DFT results

At the r2SCAN+rVV10 level, In2TeSe2 (space group I4_1md, #109) shows a gap slope with pressure of 6.0 meV/GPa, a calculated gap slope with log volume of -0.11 eV, a calculated least direct gap slope with log volume of -0.11 eV and a hydrostatic bulk modulus of 17.9 GPa.
According to DFT (r2SCAN), Ir3Zn2Ga2 (space group R-3m) has a bulk modulus of 188 GPa.